Simulation summary

Within r²SCAN+D4, Sb2O6S [#5] (orbitals: O S Sb) is found to have an energy of exfoliation of 15.2 meV/Å², a monolayer VBM O(s) fraction of 1 %, an O p contribution to the monolayer valence band maximum of 52 %, a monolayer VBM S(s) fraction of 0.0 %, a S p contribution to the monolayer valence band maximum of 0.0 % and a monolayer VBM Sb(s) fraction of 18 %. Within r²SCAN+rVV10, ScCsI4 [#82] is found to have a total magnetic moment per atom of 0.00 μ_B/atom. NbTl3S4 [#217] (temperature: 600, doping: 21) was studied in a relaxation time of 10 fs in r²SCAN with spin-orbit coupling, where its power factor S²σ at optimal electron doping at 600 K for a relaxation time of 10 fs equals 20.4 μW/(cm K²) and its p-type PF_max (600 K, τ = 10 fs) equals 45.1 μW/(cm K²). AuFeSe2 [#122] was studied in r²SCAN+rVV10, where its heat of formation equals -0.14 eV per atom. Within r²SCAN+rVV10, PbInCl3 [R3c] is found to have a density of 4.93 g/cm³, a decomposition energy (negative if stable) of 55 meV atom⁻¹ and an energy of cohesion of 3.16 eV per atom. Within r²SCAN, palladium diantimonide [#58] is found to have a width of the energy window where the principal components of Re ε differ in sign of 0.00 eV, a CIELAB chroma of 3, a CIELAB L* of 84, an a* value of -3, a b* component in CIE L*a*b* color space of 1 and a lowest principal plasma energy of 4.14 eV. Within phonons alone in r²SCAN, at 300 K, Al2Hf [#227] is found to have an electron MFP at 300 K from r²SCAN of 26.5 nm. Within r²SCAN, from the optical spectrum, Au3Cs [#148] is found to have a plasma frequency of the Drude term of 4.13 eV.